Computed values

Within transition-state theory on r2SCAN+rVV10, (tert-butylimido)tris(dimethylamido)tantalum adsorbed on clean Cu(111) (1.48 nm² surface unit cell, gas-phase pressure of 10 Pa) is found to have a log10 of the equilibrium fractional coverage by the intact molecule at 250 °C, ignoring reactions of -0.3.

Within transition-state theory on optB88-vdW//r2SCAN+rVV10, tetrakis(dimethylamido)hafnium adsorbed on a full inhibitor layer of (dimethylamino)dimethyl(octyl)silane (bound by SiMe2(nOct)(NMe2) + H* → SiC10H23* + C2H7N; 2.8 per nm²) on a-SiO2 with an OH site density of 4.1 sites/nm² (1.45 nm² surface unit cell, gas-phase pressure of 10 Pa) (remark: not checked against measurements; one patch of a glass that a learned potential made; the slab has a lower form; with estimated vibrations) is found to have a log10 of the equilibrium fractional coverage by the intact molecule at 250 °C, ignoring reactions of -3.4.